First-principles data

compound & symmetry & system & method & remark & result \\
\hline
Ac4LaPt4 & #12 & - & r2SCAN & - & density 10.33 g/cm³; energy above competing phases 11 meV/atom; cohesive energy 5.69 eV/atom; states at Fermi level 0.61 per eV per atom \\
FeGaMn & #62 & - & r2SCAN & - & shear modulus 70 GPa; Young's modulus 178 GPa \\
AsCsSrTe3 & #14 & (100) face & r²SCAN+rVV10 & - & ionization potential 3.7 eV \\
Ti15VO24 & P1 & - & r²SCAN+U & the magnetic order is undecided & net magnetic moment 0.0 μB per atom \\